First-principles data

ordered InTe0.5S2.5 (space group No. 1) | HSE | calculated bandgap energy 2.7 eV
SnCSi (space group No. 44), (001) plane strained biaxially by +1.2% | CHGNet 0.3.0 (machine-learned potential) | volume 17 Å³ per atom
Hf4PdIn (space group No. 10) | r²SCAN | volume 21 Å³ per atom
CsSbTe2 (space group No. 166) | PBEsol+D3(BJ) (remark: doubtful: it includes the strain energy of another functional's geometry) | formation energy per atom -0.5 eV/atom